Compound; Symmetry; Method; Result
Cl₈In₂KTa; P1̄, triclinic; r²SCAN+rVV10; "hole density of states mass 1.1 m_e; effective density of valence states at 300 K 2.8e+19 per cm³; distance to the next valence band 0.80 eV"
Y3Rh2PtIn3; P-62m; r2SCAN; "plasma frequency 3.62 eV; rms Fermi velocity 4.41 ×10⁵ m/s; resistivity times mean free path 17.9 ×10⁻¹⁶ Ω m²; lowest plasma frequency 2.80 eV; highest plasma frequency 4.87 eV; resistivity times mean free path along best axis 11.1 ×10⁻¹⁶ Ω m²"
Bi₁₂FeO₂₀; I222, orthorhombic; r²SCAN+U; site moments (Fe) 3.15 μB
AlCu₂InS₃Se; P1, triclinic; r2SCAN; "elastic constant (C11) 100 GPa; elastic constant (C12) 62.3 GPa; elastic constant (C13) 64.7 GPa; elastic constant (C22) 101 GPa; elastic constant (C23) 64.8 GPa; elastic constant (C33) 102 GPa"